Simulation summary

interstitial oxygen near the SiO₂-on-Si₀.₅Ge₀.₅(001) interface, Si₀.₅Ge₀.₅ strained to Si (Si₀.₅Ge₀.₅ side of interface 2, 0.8 Å in, coordinated by 2 Si when charged 0 and by 2 Si when charged -2) was studied in HISS (remark: one site in one model; shallow levels aren't counted; the defect moves or rebonds away from this site), where its stable charge state for EF from EV to EC in Si₀.₅Ge₀.₅ equals 0.00 e.